Computed values

crystal  space group  functional  result
Ni$_4$La$_3$Ge$_2$Si$_2$  Immm  r2SCAN  ΔH$_f$ -0.77 eV/atom
Li6Y(BO3)3  P21/c  r2SCAN  average Bader volume per Li atom 3.1 Å³; average Bader volume per Y atom 12.0 Å³; average Bader volume per B atom 1.7 Å³; average Bader volume per O atom 16.8 Å³